Ag2PbBr4 (C2/m), +0.75% biaxial strain in the (010) plane
functional: TASK
calculated bandgap: 3.82 eV

Ga1 K1 S3 Se1 Si1 (P1, #1)
functional: HSE06
calculated bandgap: 4.14 eV